amorphous-phase GeS₂, reaction S-S + HCl → S-Cl + H-S of one molecule with one S-S bond, at one 2.06 Å bond picked for a low product, with the attacked S bonded to 1 S and 1 Ge, and the leaving S to 1 S and 1 Ge at an angle of 114° to the bond, in the product by r2SCAN+rVV10 (remark: a learned potential made the glass) => Bader charge on S at the site of attack -0.09 e, Bader charge of the leaving sulfur -0.37 e, q_Bader(Cl of the molecule) -0.25 e, Bader charge on the transferred H atom 0.05 e